pyrochlore Mn2In2O7 by DFT-r2SCAN → shear modulus G 109 GPa, Young's modulus 281 GPa
Nb8Fe (Fmmm) by DFT-r2SCAN → largest atom-resolved magnetic moment 2.21 Bohr magnetons, spontaneous magnetization 0.00 T, absolute DOS spin polarization at EF 0.00 %, ferromagnetic stabilization energy relative to the lowest competing magnetic order -22 meV per magnetic atom
CsCl-type CaPd by r²SCAN+rVV10 → net magnetic moment μ 0.00 μ_B/atom
CaAlF5 (calcium pentafluoroaluminate) (P2_1/c) by DFT-r2SCAN → net magnetic moment μ 0.00 μ_B/atom